{"compound": "Y₈CoIn₃", "space_group": "P6₃mc, no. 186", "method": "r²SCAN", "formation energy [eV per atom]": -0.43}
{"compound": "ZnPtIrO₆", "space_group": "P3̄1c, no. 163", "method": "r²SCAN", "formation energy [eV per atom]": -0.81}
{"compound": "Ba₈RhN₂", "space_group": "C2/m, no. 12", "method": "r2SCAN+rVV10", "formation energy [eV per atom]": -0.35}
{"compound": "VNiPd₂", "space_group": "I4/mmm, no. 139", "method": "r²SCAN", "formation energy [eV per atom]": -0.20}